First-principles data

1. bare W(110), reaction Mo(CO)6 → Mo(CO)5* + CO* at a full inhibitor layer of methanesulfonic acid (bound by MeSO3H → CH3SO3* + ½ H2; 6.1 per nm²), 1.48 nm² cell: r2SCAN+rVV10 (remark: not checked against measurements; from a constrained structure, not a true saddle) energy of the transition state with respect to the separated reactants 7.26 eV, E_a from the adsorbed state 7.64 eV, transition-state energy difference between the inhibited and uninhibited surfaces (inhibited − uninhibited, each at its best site) 12.87 eV
2. diamond (carbon), point defect Sc_{C}, charge +1, no free-carrier scattering, 1e20 defects/cm³: PBEsol (partly with r2SCAN force constants) + T-matrix and Boltzmann transport (remark: the same calculation in r2SCAN missed its lab check on dopants that give free carriers; rough, as its electronic state depends on the k-points; rough, as it relaxed to another structure than r2SCAN's; that move may be an artifact of one k-point; rough, as its distortion may be an artifact of one k-point) mode-averaged phonon-defect scattering rate at ν = 4 THz 2.7 ns⁻¹, mode-averaged phonon-defect scattering rate at ν = 6 THz 88 ns⁻¹, mode-averaged phonon-defect scattering rate at ν = 8 THz 180 ns⁻¹, mode-averaged phonon-defect scattering rate at ν = 12 THz 130 ns⁻¹, mode-averaged phonon-defect scattering rate at ν = 16 THz 190 ns⁻¹, mode-averaged phonon-defect scattering rate at ν = 24 THz 160 ns⁻¹
3. RhP3 (rhodium triphosphide) in Im-3, r2SCAN structure: HSE06 + Boltzmann transport with a constant mean free path (remark: the same calculation in r2SCAN missed its lab check; its Fermi surface is small, so slight doping could change this greatly; the mean Hall coefficient's sign depends on the scattering that is assumed) 295 K ordinary Hall coeff. (low field, − for electrons, + for holes) 329 ×10⁻¹⁰ m³/C
4. SiIN(CH3)2 adsorbed on Si-terminated TaSi2(10-12): r2SCAN+rVV10//rev-vdW-DF2 (remark: the same calculation in rev-vdW-DF2 missed its lab check) formation energy relative to CH4(g), NH3(g), SiH4(g), HI(g) and H2(g) -0.69 eV
5. gas-phase reaction InMe2(SiCl3) → InMe2 + SiCl3: ωB97M-V//PBE0-D3(BJ) (remark: not checked against measurements) BDE at 298 K 277.5 kJ/mol, G(products) − G(reactants) at 298 K and 1 bar 230 kJ/mol, G(products) − G(reactants) at 500 K and 1 bar 195 kJ/mol, G(products) − G(reactants) at 700 K and 1 bar 159 kJ/mol
6. bare TiN(100) slab, reaction phenol → OPh* + H* (by O-H scission, with the H going to the surface's N), 1.16 nm² cell: r2SCAN+rVV10 Bader net atomic charge of the reacting Ti at the saddle point 1.88 e, Bader net atomic charge of the reacting N at the saddle point -1.79 e, Bader net atomic charge of the reacting O at the saddle point -1.24 e, Bader net atomic charge of the reacting H at the saddle point 0.54 e
7. surface step CH2CHCCH2* + O* → CH2CHCCH* + OH* on the (110) face of molybdenum: rev-vdW-DF2 (remark: a lower path, on which other bonds change too, may exist) TS C···H distance (bond cleavage) 1.54 Å, H-O separation at the saddle point for the nascent bond 1.26 Å, magnitude of the imaginary frequency at the transition state in the rigid-slab approximation 1499 cm⁻¹, net Bader charge of the adsorbate at the transition state -2.42 e, ΔZPE‡ (forward) -0.16 eV
8. a-Si3N4 with 4.3 NH2/nm² and 4.3 NH/nm², reaction N-H* + MoO2Cl2 → N-MoO2Cl* + HCl at a full inhibitor layer of 1,2-ethanedithiol (bound by ethanedithiol + NH2* → C2H5S2* + NH3; 3.4 per nm²), less one molecule per cell,, 1.16 nm² cell, gas at 10 Pa: transition-state theory on optB88-vdW//r2SCAN+rVV10 (remark: not checked against measurements; an unconfirmed saddle; its edge-sharing tetrahedra may be unusually reactive; one patch of a glass that a learned potential made; the reference layer relaxed to a lower form; the slab has a lower form; with estimated vibrations) log10(r_net / s⁻¹) per site at 250 °C, competing reactions neglected -2.7, log10(r_net / s⁻¹) per site at 400 °C, competing reactions neglected -2.5, log10(r_net / s⁻¹) per site at 550 °C, competing reactions neglected -2.3
9. GaSb in F-43m, Sn on Ga's site at the antiphase boundary on (110), charge +1, relative to its site in the bulk: HSE06 on r2SCAN geometries (VASP) (remark: not checked against measurements) E_site at d = 1.0 Å from the fault center (neighbors: 1 Ga, 3 Sb) -0.190 eV, relative energy of the site adjacent to 4 antimony atoms at a distance of 3.3 Å from the middle of the fault 0.016 eV
10. InGaZnO4 (IGZO) in P2/m, point defect Ga_{i}, Ga and Zn ordered in rows, charge +3: r²SCAN (remark: such values missed their lab check; metastable, as the same atoms form a lower defect) initial-state O 1s core-level shift (CLS, binding-energy scale) from pristine bulk for one atom in the shell 3.0 Å from the defect center, higher in value of the shell's 2 site classes 1.62 eV, O 1s XPS binding energy shift from the pristine host (initial-state approximation, one atom 3.2 Å away from the defect center) 0.82 eV, O 1s XPS binding energy shift from the pristine host (initial-state approximation, one atom 3.3 Å away from the defect center) 1.42 eV
11. SiMe3(NMe2) adsorbed on a free monolayer of WSe2, coverage 0.66 per nm², intact: HSE06-D3//r2SCAN+rVV10 (remark: not checked against measurements) binding energy to the surface (negative if bound) -0.82 eV
12. B20 PdAl, r2SCAN structure: LAK mean Fermi velocity v_F 6.81 ×10⁵ m/s